Computed values

r2SCAN+rVV10 run on C12H12N4O7 (space group #4) finished: average partial charge on carbon by Bader partitioning = 0.34 e, average partial charge on hydrogen by Bader partitioning = 0.22 e, average partial charge on oxygen by Bader partitioning = -0.82 e, average partial charge on nitrogen by Bader partitioning = -0.26 e